Simulation summary

1. fluorinated (001) surface of monoclinic HfO2 with a bridging F coverage of 7.6 nm⁻², O atom (bonded to C, and to Hf of the surface) of intact adsorbed HCOOH, at a coverage of 0.95/nm²: PBEsol ΔSCF on r²SCAN+rVV10 geometries (remark: its lab check passed, but had no case like this; one of several forms of this termination; the surface is metastable, as it has a lower form) O 1s BE (vs. E_vac of the adsorbate-free surface, one-point calibration to experiment) 538.68 eV, O 1s chemical shift referenced to the substrate's own O 1s line 2.16 eV
2. hydroxylated α-cristobalite SiO2(101) (single silanols, 4.9 OH/nm²), surface O atom (bonded to Si, and to Ta of the adsorbate; level with the adsorbate-free surface's top heavy atom) beside the adsorbed product of the step O-Ta(NMe2)4* + H → O-Ta(NMe2)3* + HNMe2 (earlier: Ta(NMe2)5 binds at O-H and loses NMe2 as HNMe2), at a coverage of 0.61/nm²: r²SCAN ΔSCF on r²SCAN+rVV10 geometries (remark: its lab check passed, but had no case like this; the product may have lower forms) O 1s BE (vs. E_vac of the adsorbate-free surface, one-point calibration to experiment) 536.68 eV, O 1s chemical shift referenced to the substrate's own O 1s line -1.29 eV, initial-state O 1s chemical shift referenced to the substrate signal -0.51 eV, final-state term of ΔE_B(O 1s) relative to the substrate peak -0.78 eV